| Compound | Space group | System | Method | Remark | Result |
|---|---|---|---|---|---|
| I2Li4Se2Sr | P4/mmm, tetragonal | - | PBE+D3 | - | lowest optical-branch frequency at the BZ center (negative for an imaginary mode) 18.37 cm⁻¹ |
| V3PdZn8 | P4/mmm | - | MACE-MPA-0 (machine-learned potential) | not the ground state | lowest optical-branch frequency at the BZ center (negative for an imaginary mode) 81.29 cm⁻¹ |
| AlN4Sc3 | Cmmm, orthorhombic | - | PET-MAD-S 1.6 (machine-learned potential) | - | lowest optical-branch frequency at the BZ center (negative for an imaginary mode) 185.9 cm⁻¹ |
| tetragonal barium titanium oxide | - | +1% uniaxial strain along [001] | rigid-ion Morse (force field) | doubtful | lowest optical-branch frequency at the BZ center (negative for an imaginary mode) 190.5 cm⁻¹ |
| half-Heusler BiLiMg | - | - | r²SCAN | - | lowest optical-branch frequency at the BZ center (negative for an imaginary mode) 200.3 cm⁻¹ |
| Pb2SSe | Pmmn, orthorhombic | on the lattice of Sn2SSe | GGA-PBE | - | lowest optical-branch frequency at the BZ center (negative for an imaginary mode) 37.66 cm⁻¹ |
| Sr2TiCoO6 | P4/mmm | - | CHGNet 0.3.0 (machine-learned potential) | - | lowest optical-branch frequency at the BZ center (negative for an imaginary mode) -209.4 cm⁻¹ |
| CNTi2 | P4/mmm, tetragonal | - | PET-MAD-S 1.6 (machine-learned potential) | - | lowest optical-branch frequency at the BZ center (negative for an imaginary mode) 250.4 cm⁻¹ |
| As2Ga5P3 | R3m, rhombohedral | - | GFN1-xTB (tight binding) | - | lowest optical-branch frequency at the BZ center (negative for an imaginary mode) 41.35 cm⁻¹ |
| NiSi2 (nickel disilicide) | Fm-3m, cubic | - | AM05 | - | lowest optical-branch frequency at the BZ center (negative for an imaginary mode) 316.4 cm⁻¹ |
| SSe2Sn3 | P-3m1, trigonal | at 1.5 GPa | MACE-MPA-0 (machine-learned potential) | - | lowest optical-branch frequency at the BZ center (negative for an imaginary mode) 54.33 cm⁻¹ |
| Al4As2Ga3Sb5 | R3m, rhombohedral | - | PET-OMat-S (machine-learned potential) | - | lowest optical-branch frequency at the BZ center (negative for an imaginary mode) 28.28 cm⁻¹ |
| C3NTi4 | Pm-3m, cubic | - | GFN1-xTB (tight binding) | - | lowest optical-branch frequency at the BZ center (negative for an imaginary mode) 226.9 cm⁻¹ |
| CaHfO2F2 | R3m | - | SevenNet-l3i5 (machine-learned potential) | - | lowest optical-branch frequency at the BZ center (negative for an imaginary mode) 125.6 cm⁻¹ |
| HfMoN2 | P-6m2, hexagonal | - | MACE-MPA-0 (machine-learned potential) | - | lowest optical-branch frequency at the BZ center (negative for an imaginary mode) 139.4 cm⁻¹ |
| O4SiSn | Cmmm, orthorhombic | -2% biaxial strain in the (001) plane | GGA-PBEsol | - | lowest optical-branch frequency at the BZ center (negative for an imaginary mode) 120.5 cm⁻¹; direction-averaged optical dielectric constant 4.008; mean long-wavelength refractive index 2.002 |
| WS2 (tungsten(IV) sulfide) | - | two-dimensional crystal | rev-vdW-DF2 | - | lowest optical-branch frequency at the BZ center (negative for an imaginary mode) 291.3 cm⁻¹ |
| Mg2AsCl | R3m | on the lattice of Mg2PCl | MACE-MPA-0 (machine-learned potential) | - | lowest optical-branch frequency at the BZ center (negative for an imaginary mode) 29.93 cm⁻¹ |
| RuTa2W | P4/mmm, tetragonal | - | PET-OMat-S (machine-learned potential) | - | lowest optical-branch frequency at the BZ center (negative for an imaginary mode) 104.2 cm⁻¹ |
| Cs2LiBiBr6 | P4/mmm | - | GGA-PBEsol | - | lowest optical-branch frequency at the BZ center (negative for an imaginary mode) -33.40 cm⁻¹ |
| Cd2HgS3 | Imm2, orthorhombic | -0.75% biaxial strain in the (001) plane | MACE-MPA-0+D3(BJ) (machine-learned potential) | - | lowest optical-branch frequency at the BZ center (negative for an imaginary mode) 28.32 cm⁻¹ |
| Cu2O | Pn-3m | +4.5% shear strain between [001] and [110] | PET-OMat-S (machine-learned potential) | - | lowest optical-branch frequency at the BZ center (negative for an imaginary mode) 53.28 cm⁻¹ |
| wurtzite beryllium monosulfide | - | - | GGA-PBEsol | - | lowest optical-branch frequency at the BZ center (negative for an imaginary mode) 156.7 cm⁻¹; direction-averaged optical dielectric constant 5.407 |
| ScTaTi4 | F-43m | - | PET-OMat-S (machine-learned potential) | - | lowest optical-branch frequency at the BZ center (negative for an imaginary mode) -109.2 cm⁻¹ |
| AsGaP2Se6 | P2_1, monoclinic | - | PET-OMat-S (machine-learned potential) | - | lowest optical-branch frequency at the BZ center (negative for an imaginary mode) 22.38 cm⁻¹ |
| Ag7Nb | Im-3m, cubic | - | GGA-PBE | - | lowest optical-branch frequency at the BZ center (negative for an imaginary mode) -55.28 cm⁻¹ |
| Au3Cd | Pm-3m | - | PET-OMAD-S (machine-learned potential) | - | lowest optical-branch frequency at the BZ center (negative for an imaginary mode) 71.22 cm⁻¹ |
| Cd2HgTe3 | I-4m2, tetragonal | - | revPBE | - | lowest optical-branch frequency at the BZ center (negative for an imaginary mode) 23.73 cm⁻¹ |
| high quartz (silicon(IV) oxide) | - | - | GGA-PBEsol | - | lowest optical-branch frequency at the BZ center (negative for an imaginary mode) -64.26 cm⁻¹ |
| CrTa | Cmmm, orthorhombic | on the lattice of GaTa | MACE-MPA-0 (machine-learned potential) | - | lowest optical-branch frequency at the BZ center (negative for an imaginary mode) 50.65 cm⁻¹ |
| Co3PdSi4 | R3, rhombohedral | - | MACE-MPA-0 (machine-learned potential) | - | lowest optical-branch frequency at the BZ center (negative for an imaginary mode) 122.7 cm⁻¹ |
| GaInN2 | R-3m, rhombohedral | at 4 GPa | optB88-vdW | - | lowest optical-branch frequency at the BZ center (negative for an imaginary mode) 125.1 cm⁻¹ |